NbVSi (Pnma), (001) surface, 7.9 Å thick film / GGA-PBEsol / WF 4.3 eV
SrNiSi2, slab cut parallel to the (11-20) plane, slab thickness of about 10 Å, indexed in the ordered cell, Ni atoms nearest the surface replaced with Pd / HSEsol / WF 3.5 eV